DFT results

compound & symmetry & system & method & remark & result \\
\hline
Al3Hf & I4/mmm & interstitial Al, D022 structure & PBEsol + transition-state theory with r²SCAN vibrations & the same calculation in r2SCAN missed its lab check on diffusion in compounds & lg D of the defect itself, ⊥ c, 300 °C, D in cm² s⁻¹ -11.8 \\
orthorhombic YSi & Cmcm & V_Y–V_Si complex & RPBE + transition-state theory with r²SCAN vibrations & the same calculation in r2SCAN missed its lab check on diffusion in compounds; a lower path may exist & base-10 logarithm of the b-axis defect diffusivity in cm²/s at 300 °C -15.7 \\
cubic RhAl & Pm-3m & aluminum self-interstitial (Al_i) & PBEsol + transition-state theory with r²SCAN vibrations & the same calculation in r2SCAN missed its lab check on diffusion in compounds; a lower path may exist & log10 Dd (Dd in cm²/s, diffusivity of the defect itself, T = 300 °C) -4.7 \\
Sc_ad on Al-terminated C15-Al2Sc(111) & - & bulk-truncated surface, most stable termination & RPBE + transition-state theory with r²SCAN vibrations & the same calculation in r2SCAN missed its lab check on pure metals' adatoms & log10[D_defect (cm²/s)] at T = 300 °C -16.1; log10 of the mass-transfer surface diffusivity δs·Ds in cm^3/s at 100 °C, stoichiometric composition -37.8; log10 of the mass-transfer surface diffusivity δs·Ds in cm^3/s at 300 °C, stoichiometric composition -27.7; log10 of the mass-transfer surface diffusivity δs·Ds in cm^3/s at 400 °C, stoichiometric composition -24.9 \\
Al adatom on Al-terminated θ-CuAl2(211) & - & bulk-truncated surface, most stable termination & PBEsol + transition-state theory with r²SCAN vibrations & the same calculation in r2SCAN missed its lab check on pure metals' adatoms; this ideal face wouldn't be stable in equilibrium & log10 of the defect diffusion coefficient in cm²/s at 300 °C perpendicular to [-111] -9.0; log10 surface mass diffusivity δD [cm³/s], stoichiometric crystal, across [-111], 100 °C -24.0; log10 surface mass diffusivity δD [cm³/s], stoichiometric crystal, across [-111], 300 °C -18.5; log10 surface mass diffusivity δD [cm³/s], stoichiometric crystal, across [-111], 400 °C -17.0 \\
the Os adatom on Al-terminated CsCl-type OsAl(100) & - & ideal cut, lowest-energy termination & RPBE + transition-state theory with r²SCAN vibrations & the same calculation in r2SCAN missed its lab check on pure metals' adatoms; uses lower magnetic states in which it wasn't relaxed & log10[D_defect (cm²/s)] at T = 300 °C -16.0; log10 of the mass-transfer surface diffusivity δs·Ds in cm^3/s at 100 °C, stoichiometric composition -53.6; log10 of the mass-transfer surface diffusivity δs·Ds in cm^3/s at 300 °C, stoichiometric composition -37.5; log10 of the mass-transfer surface diffusivity δs·Ds in cm^3/s at 400 °C, stoichiometric composition -33.1 \\
HfAl & Cmcm & interstitial Hf & RPBE + transition-state theory with r²SCAN vibrations & the same calculation in r2SCAN missed its lab check on diffusion in compounds; its lowest form is Hf on Al's site plus Al interstitial & log10 of the defect diffusion coefficient along the a axis in cm²/s at 300 °C -14.3 \\
the Sc adatom on Sc/Si-terminated CrB-type ScSi(010) & - & ideal cut, lowest-energy termination & RPBE + transition-state theory with r²SCAN vibrations & the same calculation in r2SCAN missed its lab check on pure metals' adatoms; uses lower magnetic states in which it wasn't relaxed & log10 of the defect diffusivity along [001] in cm²/s at 300 °C -4.7; decimal logarithm of the thickness-weighted surface mass diffusivity δD in cm³/s at 100 °C, [001] direction, in the stoichiometric crystal -48.1; decimal logarithm of the thickness-weighted surface mass diffusivity δD in cm³/s at 300 °C, [001] direction, in the stoichiometric crystal -34.5; decimal logarithm of the thickness-weighted surface mass diffusivity δD in cm³/s at 400 °C, [001] direction, in the stoichiometric crystal -30.7 \\
orthorhombic PdSi & Pnma & Pd_Si-V_Si pair & RPBE + transition-state theory with r²SCAN vibrations & the same calculation in r2SCAN missed its lab check on diffusion in compounds; a lower path may exist & base-10 logarithm of the c-axis defect diffusivity in cm²/s at 300 °C -10.4 \\
Si surface vacancy on B20 RhSi(110) (Si-terminated) & - & bulk-truncated surface, most stable termination & PBEsol + transition-state theory with r²SCAN vibrations & the same calculation in r2SCAN missed its lab check on pure metals' adatoms; a lower path may exist & log10 of the defect diffusion coefficient in cm²/s at 300 °C perpendicular to [001] -21.4; log10 surface mass diffusivity δD [cm³/s], stoichiometric crystal, across [001], 100 °C -49.6; log10 surface mass diffusivity δD [cm³/s], stoichiometric crystal, across [001], 300 °C -35.9; log10 surface mass diffusivity δD [cm³/s], stoichiometric crystal, across [001], 400 °C -32.1 \\
tetragonal Os2Al3 & I4/mmm & aluminum self-interstitial (Al_i) & RPBE + transition-state theory with r²SCAN vibrations & the same calculation in r2SCAN missed its lab check on diffusion in compounds; the barrier is too low for transition-state theory; uses lower magnetic states in which it wasn't relaxed & lg D of the defect itself, ⊥ c, 300 °C, D in cm² s⁻¹ -3.4 \\
the Ca adatom on Ca-terminated C15 Al2Ca(100) & - & ideal cut, lowest-energy termination & r²SCAN + transition-state theory with r²SCAN vibrations & this method missed its lab check on pure metals' adatoms; uses lower magnetic states in which it wasn't relaxed; this ideal face wouldn't be stable in equilibrium & log₁₀ D_defect (cm²/s, 300 °C, faster of two orthogonal surface axes) -6.9; log₁₀(δD_s in cm³/s) at 100 °C (faster of two orthogonal surface directions, stoichiometric crystal) -26.4; log₁₀(δD_s in cm³/s) at 300 °C (faster of two orthogonal surface directions, stoichiometric crystal) -20.2; log₁₀(δD_s in cm³/s) at 400 °C (faster of two orthogonal surface directions, stoichiometric crystal) -18.5 \\
orthorhombic Ni2Si & Pnma & vacancy on the nickel sublattice (V_Ni) & PBEsol + transition-state theory with r²SCAN vibrations & the same calculation in r2SCAN missed its lab check on diffusion in compounds & base-10 logarithm of the b-axis defect diffusivity in cm²/s at 300 °C -11.2 \\
Si adatom on Si/Ti-terminated C54 TiSi2(100) & - & ideal cut, with a the shortest axis and c the longest & r²SCAN + transition-state theory with r²SCAN vibrations & this method missed its lab check on pure metals' adatoms; a lower path may exist; this ideal face wouldn't be stable in equilibrium; the path runs obliquely to this direction & log10 of the defect diffusion coefficient in cm²/s at 300 °C perpendicular to [0-11] -12.9 \\
aluminum vacancy defect on the (001) surface (Al termination) of P21/m-structured AuAl & - & ideal cleavage, energetically preferred termination, indexed in the cell with β = 92° & RPBE + transition-state theory with r²SCAN vibrations & the same calculation in r2SCAN missed its lab check on pure metals' adatoms; its lowest form is 2 × Al vacancy plus Al on Au's site plus Au on Al's site plus Al adatom; a lower form of the defect may exist; may depend on the cell's size; this ideal face wouldn't be stable in equilibrium & log10 of the defect diffusivity along [010] in cm²/s at 300 °C -7.1 \\
tetragonal Ru2Al3 & I4/mmm & vacancy on the ruthenium sublattice (V_Ru) & RPBE + transition-state theory with r²SCAN vibrations & the same calculation in r2SCAN missed its lab check on diffusion in compounds; a lower path may exist; uses lower magnetic states in which it wasn't relaxed & base-10 logarithm of the c-axis defect diffusivity in cm²/s at 300 °C -51.9 \\